Crystal, Space group, Functional, Mean Bader charge on strontium atoms [e], Mean Bader charge on lanthanum atoms [e], Mean Bader charge on cobalt atoms [e], Mean Bader charge on manganese atoms [e], Mean Bader charge on oxygen atoms [e]
Sr2LaCoMnO7, Cm, r2SCAN+U, 1.61, 2.11, 1.57, 1.96, -1.26